HfZrS2Te2, nanosheet, +1% uniaxial strain in its plane, at right angles to a shortest lattice vector | r²SCAN (remark: doubtful) | work function Φ: 5.05 eV
Ge2S3Te, nanosheet, +1.6% biaxial strain in its plane | PBEsol (remark: doubtful) | work function Φ: 5.37 eV